- tetragonal Li2La2Ti3O10 (space group No. 139), under biaxial strain of +2% in the (110) plane: PET-OMat-S (machine-learned potential) energy relative to the unstrained cell 6.639 meV/atom, mean in-plane stress, positive in tension 4.407 GPa